Simulation summary

According to r²SCAN+rVV10 with HSE06 band edges, P2/c Lu2WO6(001) on Fd-3m Ca2Nb2O7(110) has a VBO (Lu2WO6 − Ca2Nb2O7) of -1.46 eV and a CBO (Lu2WO6 − Ca2Nb2O7) of 0.356 eV.
According to r²SCAN+rVV10, half-Heusler YPtSb(100) with a cubic BaSe(100) overlayer has a work of separation of 1.19 J m-2, a smallest cross-interface atomic separation of 2.96 Å and an interface dipole of -1.76 eV.
According to r²SCAN+rVV10, the 2D heterostructure ZrSSe/PtSTe (remark: unreliable, as it has next to no gap) has a binding energy between the layers of 15.0 meV/Å^2, an interlayer distance d of 3.60 Å and an interface dipole of 0.297 eV.
At the r²SCAN+rVV10 level, hexagonal AlN(11-20) with a cubic TiRu(110) overlayer (remark: this method failed a lab check: work of separation) shows a work of separation of 2.83 J m-2.
At the r2SCAN level, an Er3Si5/GaP(110) Schottky junction shows an areal energy density of the interface of -0.165 J m-2.
At the derived from HSE06 and from an estimate of the branch point (r²SCAN) level, Cd3GeO5 (No. 129) shows a shifted BPE referenced to the bottom of the conduction band of 0.72 eV.
At the r²SCAN+rVV10 level, tetragonal ZnF2(110) with a fluorite CaF2(110) overlayer shows a work of separation of 0.724 J m-2, a smallest cross-interface atomic separation of 1.92 Å and an interface dipole of -2.10 eV.
At the r²SCAN+rVV10 level, chalcopyrite CuBS2(101) with a rhombohedral SrCN2(11-20) overlayer shows a work of separation of 0.900 J m-2, a smallest cross-interface atomic separation of 1.87 Å and an interface dipole of -1.72 eV.
At the r²SCAN+rVV10 level, tetragonal SnO(001) with a tetragonal BiOCl(001) overlayer shows a work of separation of 0.380 J m-2, a smallest cross-interface atomic separation of 3.70 Å and an interface dipole of 0.335 eV.
According to r²SCAN+rVV10 with HSE06 band edges, fluorite CaF2(110) deposited on tetragonal Cu2CdSnS4(001) has a VBO (CaF2 − Cu2CdSnS4) of -4.31 eV and a CBO (CaF2 − Cu2CdSnS4) of 4.11 eV.
According to r²SCAN+rVV10, orthorhombic Sr2Ta2O7(010) with a rutile IrO2(100) overlayer has a smallest cross-interface atomic separation of 2.14 Å and an interface dipole of 1.51 eV.
At the r²SCAN+rVV10 with HSE06 band edges level, cubic Si(110) deposited on monoclinic Cu2SnS3(010) shows a VBO (Si − Cu2SnS3) of -0.0741 eV and a CBO (Si − Cu2SnS3) of 0.439 eV.
According to r²SCAN+rVV10, hexagonal SrAgP(0001) with a fcc Ni(111) overlayer has a smallest cross-interface atomic separation of 2.16 Å and an interface dipole of 0.338 eV.
According to r²SCAN+rVV10, Fm-3m ZrO2(110) on Ima2 Ca2Al2O5(010) has a work of separation of 2.04 J m-2, a smallest cross-interface atomic separation of 1.76 Å and an interface dipole of -0.760 eV.
According to r²SCAN+rVV10, ML WSSe (S side down) in contact with Tl(0001) has an unrelaxed W_sep of 0.451 J m-2, a monolayer–substrate separation of 3.14 Å, a work function Φ of the contact of 3.54 eV and a vacuum level shift on adding the 2D layer of 0.0307 eV.
At the r²SCAN+rVV10 with HSE06 band edges level, Fm-3m Cu(111) on Fm-3m CdF2(111) (remark: this method failed a lab check: a barrier's change between two metals on one substrate) shows a Schottky barrier height for electrons of 0.562 eV and a Schottky barrier height for holes of 4.66 eV.
At the r²SCAN+rVV10 level, Fm-3m SrTe(100) on P4/ncc Sr3SiO5(101) shows a work of separation of 0.981 J m-2, a smallest cross-interface atomic separation of 2.28 Å and an interface dipole of 0.829 eV.
When Cu on ZnS is measured, the Schottky barrier for electrons is 1.75 eV (300 K, vacuum cleaved, photoresponse). At the r²SCAN with HSE06 band edges level, Cu on ZnS(001) (remark: this method failed a lab check: a barrier's change between two contacts on one III–V crystal; this method failed a lab check: a barrier's change between two nitrides or other such compounds on Si or Ge) shows a Schottky barrier height for electrons of 1.45 eV and a Schottky barrier height for holes of 1.91 eV.
According to r²SCAN+rVV10 with HSE06 band edges, monolayer MoSe2 on Cr(110) (remark: this method failed a lab check: a barrier's change between two contacts, against spectra) has a Schottky barrier height for electrons of 0.809 eV and a Schottky barrier height for holes of 0.996 eV.
At the r²SCAN+rVV10 level, R-3c Ga2O3(10-11) on Pca21 Bi2MoO6(110) shows a work of separation of 1.13 J m-2, a smallest cross-interface atomic separation of 1.85 Å and an interface dipole of 0.584 eV.
At the r²SCAN+rVV10 level, antifluorite K2Te(111) with a hexagonal C(0001) overlayer (remark: this method failed a lab check: work of separation) shows a work of separation of 0.229 J m-2.
According to HSE06 + SOC, the junction between AlGaN (Al content 43.75%) and AlGaN (Al content 68.75%) on a (10−10) AlN substrate (remark: this method failed a lab check: barrier for holes) has a VBO (Al0.4375Ga0.5625N − Al0.6875Ga0.3125N) of 0.244 eV.
According to r²SCAN+rVV10, I41/amd ScVO4(100) on I41/amd LuVO4(100) has a work of separation of 1.71 J m-2, a smallest cross-interface atomic separation of 2.13 Å and an interface dipole of 0.235 eV.
At the r²SCAN with HSE06 band edges level, a TiSi2/ZnS(001) Schottky junction (remark: this method failed a lab check: a barrier's change between two contacts on one III–V crystal; this method failed a lab check: a barrier's change between two nitrides or other such compounds on Si or Ge) shows a Schottky barrier height for electrons of 1.08 eV and a Schottky barrier height for holes of 2.28 eV.